{"compound": "Ba2O6TiZr", "space_group": "Fm-3m, no. 225", "method": "LDA", "remark": "doubtful: it includes the strain energy of another functional's geometry", "ΔE_mix vs. R3m BaTiO3 and R3m BaZrO3 [meV per atom]": -5.664}